formula	space group	lab value	theory	result
Na$_{2}$Ca(CO$_{3}$)$_{2}$	P$\bar{4}$, #81	Na2Ca(CO3)2 (nyerereite, Cmc21): density = 2.47 g/cm³	DFT (r2SCAN)	crystal density 2.27 g/cc; E$_{compound}$ − E$_{competing}$ phases 61 meV/atom; cohesive energy of the solid 5.39 eV per atom
InAl$_{3}$P$_{4}$	P$\bar{4}$3m, #215	-	DD-r2SCANH with spin-orbit coupling	calculated band gap 2.61 eV